Computed values

r2SCAN-D4//ωB97X-D3(BJ) run on gaseous nHexNH2, name: hexylamine (remark: this method's mean absolute error is over its lab check's limit) finished: vertical ionization energy = 8.85 eV